DFT results

RPBE predicts that a single Zn adatom on two layers of pseudomorphic Zn on Cu(111) (remark: not checked against measurements; the added element's arrangement is assumed) has a hopping diffusion barrier in the easiest direction of 0.032 eV.